Calculated properties

| compound | symmetry | theory | remark | net moment [μB per atom] |
|---|---|---|---|---|
| ZrRhAlO₅ | P2₁/c, monoclinic | r2SCAN | - | 0.0 |
| Cr₈Zn₂CuGdS₁₆ | R3m, rhombohedral | r2SCAN | - | 0.0 |
| Sr5CoP4 | C2/m | r2SCAN | - | 0.0 |
| MoN₈ | P4/mcc, tetragonal | r2SCAN | - | 0.0 |
| ZnPdNa | Amm2, orthorhombic | r2SCAN | - | 0.0 |
| Ru₃Tc | Pmmn, orthorhombic | r2SCAN | - | 0.0 |
| MgCuOF₂ | P1, triclinic | r2SCAN | - | 0.0 |
| ReTaBaNaO₆ | P4/nmm, tetragonal | HSE06 | - | 0.0 |
| Al₃FeN₄ | P4̄2m, tetragonal | r2SCAN | - | 0.0 |
| OsHfB₂ | Pnma, orthorhombic | r2SCAN | - | 0.0 |
| NbZrSi | Pnma, orthorhombic | r2SCAN | - | 0.0 |
| NbWCo2 | P-3 | r2SCAN | - | 0.9 |
| V3Mn2C2 | I4/mmm | r2SCAN | - | 0.6 |
| RuNi₂Li₃O₆ | Fddd, orthorhombic | r2SCAN+U | - | 0.0 |
| Nb₃P₄ | C2/m, monoclinic | r2SCAN+rVV10 | - | 0.0 |
| ZrP2S6 | C2/m | r2SCAN+rVV10 | - | 0.0 |
| ordered Ge₀.₅Si₀.₅Se₂ | I222, orthorhombic | r2SCAN+rVV10 | - | 0.0 |
| RuCu₅O₄ | Pmmm, orthorhombic | r2SCAN | the magnetic order is undecided | 0.0 |
| SrInRuO5 | P212121 | r2SCAN | - | 0.0 |
| AuFeV | P4/nmm, tetragonal | PBEsol | the magnetic order is undecided | 0.2 |
| CrHfNSe2 | C2/m | r2SCAN+rVV10 | - | 0.0 |
| SrO | Pm-3m | r2SCAN | - | 0.0 |
| NiLa₂O₅ | P2₁/c, monoclinic | r2SCAN+U | the magnetic order is undecided | 0.0 |
| Mn₆NiMg₇O₁₄ | R3̄, rhombohedral | r2SCAN+U | - | 0.0 |
| FeScSe3 | Cmc21 | r2SCAN+rVV10 | - | 0.0 |
| Mg₇B | R3̄m, rhombohedral | r2SCAN | - | 0.0 |
| GaCo₃ | P4/mmm, tetragonal | r2SCAN | - | 1.3 |
| Re₂Cu₃O₁₀ | P1̄, triclinic | r2SCAN+U+rVV10 | - | 0.1 |
| Gd2SnO5 | R-3m | r2SCAN+rVV10 | - | 0.0 |
| MoW₂O₇ | P2₁, monoclinic | r2SCAN+U+rVV10 | the magnetic order is undecided | 0.4 |
| Al₃Ni₂Y₃O₁₂ | R3̄, rhombohedral | r2SCAN | the magnetic order is undecided | 0.1 |
| Cs2PtHg | Cmcm | r2SCAN | - | 0.0 |